Calculated properties

formula & symmetry & theory & result \\
\hline
orthorhombic LiAlSiO$_4$ & #33 & r2SCAN meta-GGA & magnetization M 0.00 μ_B/atom \\
hexagonal titanium monohydride & #194 & r2SCAN meta-GGA & density 4.38 g cm⁻³; decomposition energy (negative if stable) 109 meV per atom; cohesive energy of the solid 3.82 eV per atom; density of states at the Fermi level 0.84 per eV per atom \\
monoclinic CuCrF$_5$ & #15 & r2SCAN+U & calculated smallest valence-to-conduction band separation at the same k-point 1.67 eV \\
tetragonal Ba$_2$Sc$_2$O$_5$ & #129 & r2SCAN meta-GGA & formation enthalpy -3.42 eV per atom \\